Simulation summary

When Sb on the Se site in Zn3TeSe2 [Cc] is calculated with r2SCAN+rVV10, against HSE06's band edges, the defect's acceptor level, above the valence-band top is 0.80 eV, the defect's deepest level, from the nearer band edge is 0.80 eV, the peak of the defect's emission is 1.20 eV and the defect's classical barrier to capture is 1.35 eV.